formula & case & method & shortest Y-C distance (center to ligand) [Å] & longest Y-C distance (center to ligand) [Å] & Y-S distance [Å] & Cp-Y-Cp angle [degrees] & smallest Cp-Y-S angle [degrees] & largest Cp-Y-S angle [degrees] \\
\hline
gaseous YCp2(SH) & name: bis(cyclopentadienyl)(sulfanyl)yttrium & ωB97X-D3(BJ) & 2.591 & 2.608 & 2.575 & 135 & 109 & 116 \\